transition-state theory on ωB97M-V//r2SCAN+rVV10 gives the reaction C6H4N3* + H* → benzotriazole at a full inhibitor layer of benzotriazole (bound by benzotriazole + OH* → C6H4N3* + H2O; 2.1 per nm²) on a-SiO2 (4.1 OH/nm²) (1.45 nm² surface unit cell) (remark: r2SCAN+rVV10 missed its lab check on layers' densities and losses; one patch of a glass that a learned potential made; the slab has a lower form) an Ea for desorption of the gaseous product (Arrhenius, 250 °C) of 0.87 eV and a log10 of the desorption rate constant of the gaseous product in s⁻¹ at 250 °C of 8.8.